Computed values

Within r2SCAN+rVV10, C$_{14}$H$_{9}$ClN$_{2}$O$_{2}$ in P2$_{1}$ is found to have a per-atom electron population of the occupied N(2p) states of 3.5, an occupied N 2p band center relative to the valence band maximum of -4.02 eV, a per-atom electron population of the occupied Cl(3p) states of 5.1 and an occupied Cl 3p band center relative to the valence band maximum of -2.98 eV.